PBE+U run on tetragonal sodium cobalt oxide Na₆Co₂O₅ in #136 finished: a = 6.037 angstrom, unit-cell edge length c = 10.85 angstrom
PBE+D3(BJ) run on trigonal S₂SeSn₂Te in #156, +0.75% (0001) biaxial strain finished: a = 3.821 angstrom, unit-cell edge length c = 12.10 angstrom, crystallographic density D_x = 5.517 g/cm3, average nearest-neighbor distance = 2.712 angstrom, minimum first-shell distance around Te = 2.926 angstrom, longest center-to-vertex distance in the Te coordination polyhedron = 2.926 angstrom
PBE run on hexagonal titanium zinc lead carbide Ti₄ZnPbC₂ in #187, -2% [112̄0] uniaxial strain finished: a = 3.144 angstrom, unit-cell edge length c = 13.90 angstrom, crystallographic density D_x = 6.896 g/cm3, average nearest-neighbor distance = 2.328 angstrom, minimum first-shell distance around Ti = 2.113 angstrom, longest center-to-vertex distance in the Ti coordination polyhedron = 2.144 angstrom
PBE run on rhombohedral nickel indium antimonide Ni₄In₇Sb in #160, -1.2% (0001) biaxial strain finished: a = 4.348 angstrom, unit-cell edge length c = 44.08 angstrom, crystallographic density D_x = 8.010 g/cm3, average nearest-neighbor distance = 2.667 angstrom, minimum first-shell distance around Sb = 2.653 angstrom, longest center-to-vertex distance in the Sb coordination polyhedron = 2.672 angstrom
PBEsol run on GaAlBN3 in P3m1, at 5 GPa finished: a = 2.940 angstrom, unit-cell edge length c = 7.263 angstrom, crystallographic density D_x = 4.567 g/cm3, average nearest-neighbor distance = 1.722 angstrom, minimum first-shell distance around N = 1.508 angstrom, longest center-to-vertex distance in the N coordination polyhedron = 1.920 angstrom
PBE run on cubic Y₆Fe₄Pd₁₃ intermetallic in #229 finished: a = 9.503 angstrom
PBE+U run on orthorhombic lithium iron vanadium fluoride Li₂FeVF₇ in #44 finished: a = 7.754 angstrom, b-axis lattice constant = 10.66 angstrom, unit-cell edge length c = 6.928 angstrom
PBE+U run on rhombohedral manganese thallium oxide Mn₈TlO₁₃ in #148 finished: a = 7.852 angstrom, unit-cell edge length c = 14.45 angstrom
PBE run on rhombohedral scandium bismuth iron oxide ScBiFe₂O₆ in #146 (remark: not the ground state) finished: a = 5.448 angstrom, unit-cell edge length c = 14.37 angstrom, crystallographic density D_x = 6.226 g/cm3, average nearest-neighbor distance = 2.002 angstrom
PBE run on tetragonal magnesium zinc fluoride MgZnF₄ in #113, +2% (001) biaxial strain finished: a = 4.838 angstrom, unit-cell edge length c = 6.182 angstrom, crystallographic density D_x = 3.802 g/cm3, average nearest-neighbor distance = 2.027 angstrom, minimum first-shell distance around F = 2.017 angstrom, longest center-to-vertex distance in the F coordination polyhedron = 2.097 angstrom
PBE run on trigonal Cd₅HgSe₂Te₄ in #156 finished: a = 4.586 angstrom, unit-cell edge length c = 22.53 angstrom, crystallographic density D_x = 5.790 g/cm3, average nearest-neighbor distance = 2.778 angstrom
rev-vdW-DF2 run on PbHgS2 in R3m finished: a = 4.088 angstrom, unit-cell edge length c = 22.57 angstrom, crystallographic density D_x = 7.197 g/cm3, average nearest-neighbor distance = 2.616 angstrom
PBE+D3(BJ) run on trigonal In₄SSeTe₂ in #156, P3m1 configuration, 0% heteroatomic pairs finished: a = 4.132 angstrom, unit-cell edge length c = 16.83 angstrom, crystallographic density D_x = 5.509 g/cm3, average nearest-neighbor distance = 2.717 angstrom
rVV10 run on WMo3Te8 in Imm2, +0.75% uniaxial strain along [001] finished: a = 3.593 angstrom, b-axis lattice constant = 28.41 angstrom, unit-cell edge length c = 6.280 angstrom, crystallographic density D_x = 7.734 g/cm3, average nearest-neighbor distance = 2.766 angstrom, minimum first-shell distance around W = 2.769 angstrom
PBE+D3(BJ) run on monoclinic Pt₂Se₄Te₂V in #12, -0.8% [010] uniaxial strain finished: a = 6.659 angstrom, b-axis lattice constant = 11.10 angstrom, unit-cell edge length c = 5.258 angstrom, crystallographic density D_x = 8.658 g/cm3, average nearest-neighbor distance = 2.553 angstrom, minimum first-shell distance around Se = 2.513 angstrom
PBE run on orthorhombic cadmium zinc tin oxide CdZnSnO₄ in #51, +1.6% (001) biaxial strain finished: a = 6.368 angstrom, b-axis lattice constant = 3.359 angstrom, unit-cell edge length c = 8.909 angstrom, crystallographic density D_x = 6.282 g/cm3, average nearest-neighbor distance = 2.069 angstrom, minimum first-shell distance around Sn = 2.003 angstrom
PBE run on tetragonal silver selenide Ag₂Se in #139 finished: a = 4.559 angstrom, unit-cell edge length c = 6.432 angstrom, crystallographic density D_x = 7.322 g/cm3, average nearest-neighbor distance = 2.789 angstrom, minimum first-shell distance around Ag = 2.789 angstrom, longest center-to-vertex distance in the Ag coordination polyhedron = 2.789 angstrom [experimental value: Ag2Se (orthorhombic, P212121): density = 8.2 g/cm³]
PBE run on rhombohedral lanthanum nickel zinc sulfide La₂NiZnS₆ in #148, +1% (0001) biaxial strain finished: a = 6.987 angstrom, unit-cell edge length c = 14.31 angstrom, crystallographic density D_x = 4.893 g/cm3, average nearest-neighbor distance = 2.460 angstrom, minimum first-shell distance around Ni = 2.331 angstrom, longest center-to-vertex distance in the Ni coordination polyhedron = 2.331 angstrom
PBEsol run on monoclinic calcium titanium platinum oxide Ca₂TiPtO₆ in #12, -1% (010) biaxial strain finished: a = 9.787 angstrom, b-axis lattice constant = 3.068 angstrom, unit-cell edge length c = 7.275 angstrom, crystallographic density D_x = 6.372 g/cm3, average nearest-neighbor distance = 2.038 angstrom, minimum first-shell distance around Ti = 1.908 angstrom
PBE+U run on orthorhombic Gd₂Cu₂Ga intermetallic in #64 finished: a = 5.448 angstrom, b-axis lattice constant = 9.716 angstrom, unit-cell edge length c = 7.782 angstrom
PBE+U run on Gd2W3Si4 in P21/c finished: a = 6.871 angstrom, b-axis lattice constant = 6.949 angstrom, unit-cell edge length c = 6.822 angstrom, lattice angle β of the conventional cell = 109.0 deg
r2SCAN run on monoclinic scandium gallium aluminum oxide Sc₂GaAlO₆ in #8, -2% [010] uniaxial strain finished: a = 11.85 angstrom, b-axis lattice constant = 2.994 angstrom, unit-cell edge length c = 6.379 angstrom, crystallographic density D_x = 4.330 g/cm3, average nearest-neighbor distance = 1.913 angstrom, minimum first-shell distance around Sc = 1.959 angstrom
PBEsol run on trigonal GePbSn₂ in #156 finished: a = 4.495 angstrom, unit-cell edge length c = 7.502 angstrom, crystallographic density D_x = 6.543 g/cm3, average nearest-neighbor distance = 2.749 angstrom, minimum first-shell distance around Pb = 2.729 angstrom, longest center-to-vertex distance in the Pb coordination polyhedron = 2.834 angstrom
r2SCAN run on monoclinic tantalum vanadium oxide TaVO₅ in #11, -1% [100] uniaxial strain finished: a = 3.877 angstrom, b-axis lattice constant = 3.726 angstrom, unit-cell edge length c = 12.43 angstrom, crystallographic density D_x = 5.767 g/cm3, average nearest-neighbor distance = 1.814 angstrom, longest center-to-vertex distance in the Ta coordination polyhedron = 2.241 angstrom
PBEsol run on Ga4PAs2Sb in Pm finished: a = 7.009 angstrom, b-axis lattice constant = 4.043 angstrom, unit-cell edge length c = 7.016 angstrom, crystallographic density D_x = 5.151 g/cm3, average nearest-neighbor distance = 2.434 angstrom, lattice angle β of the conventional cell = 109.5 deg
r2SCAN run on rock-salt BrK, under 4 GPa finished: a = 6.254 angstrom, crystallographic density D_x = 3.232 g/cm3, average nearest-neighbor distance = 3.127 angstrom, minimum first-shell distance around Br = 3.127 angstrom, longest center-to-vertex distance in the Br coordination polyhedron = 3.127 angstrom, relative change in volume ΔV/V_0 = -15.24 % [experimental value: BrK (rock-salt, Fm-3m) at ambient pressure: a = 6.58 Å (powder X-ray diffraction); BrK (rocksalt, Fm-3m) at ambient pressure: density = 2.75 g/cm³]
r2SCAN run on Ru2GeSi in P4/mmm, +2% biaxial strain in the (110) plane finished: a = 2.959 angstrom, unit-cell edge length c = 6.072 angstrom, crystallographic density D_x = 9.468 g/cm3, average nearest-neighbor distance = 2.532 angstrom, minimum first-shell distance around Ru = 2.513 angstrom, longest center-to-vertex distance in the Ru coordination polyhedron = 3.164 angstrom
LDA run on Cu3AsSe4 in I-42m, at 1.5 GPa finished: a = 5.452 angstrom, unit-cell edge length c = 10.79 angstrom, crystallographic density D_x = 6.020 g/cm3, average nearest-neighbor distance = 2.337 angstrom, minimum first-shell distance around As = 2.439 angstrom, longest center-to-vertex distance in the As coordination polyhedron = 2.439 angstrom [experimental value: Cu3AsSe4 (I-42m) at ambient pressure: a = 5.57, c = 10.957 Å (298 K), density = 5.61 g/cm³]
PBEsol run on monoclinic Mo₇Ag intermetallic in #12, +1% (001) biaxial strain finished: a = 5.483 angstrom, b-axis lattice constant = 8.938 angstrom, unit-cell edge length c = 5.421 angstrom, crystallographic density D_x = 10.35 g/cm3, average nearest-neighbor distance = 2.675 angstrom, minimum first-shell distance around Mo = 2.657 angstrom
PBE+D3(BJ) run on hexagonal niobium selenide NbSe₂ in #194 finished: a = 3.424 angstrom, unit-cell edge length c = 12.16 angstrom, crystallographic density D_x = 6.746 g/cm3, average nearest-neighbor distance = 2.593 angstrom [experimental value: a = 3.44 Å, density = 6.3 g/cm³ (2H)]
PBEsol run on zinc-blende CHf, under 12 GPa finished: a = 4.888 angstrom, crystallographic density D_x = 10.83 g/cm3, average nearest-neighbor distance = 2.117 angstrom, minimum first-shell distance around Hf = 2.117 angstrom, longest center-to-vertex distance in the Hf coordination polyhedron = 2.117 angstrom, relative change in volume ΔV/V_0 = -6.282 % [experimental value: CHf (cubic, Fm-3m) at ambient pressure: density = 12.7 g/cm³]
PBE run on cubic chromium gallium carbide Cr₃Ga₂C in #213 finished: a = 6.528 angstrom